{"compound": "cubic ordered BaTe₀.₇₅Se₀.₂₅", "space_group": "Pm3̄m", "method": "GGA-PBE", "remark": "doubtful: it includes the strain energy of another functional's geometry", "ΔH_mix relative to BaSe (Fm3̄m) and BaTe (Fm3̄m) [meV per atom]": 15.31}